First-principles data

When PtNiZn₂Y₂Ge₄ (C222, #21) is calculated with r2SCAN meta-GGA, the average distance d_avg from Pt to the 4 nearest atoms is 2.545 Å.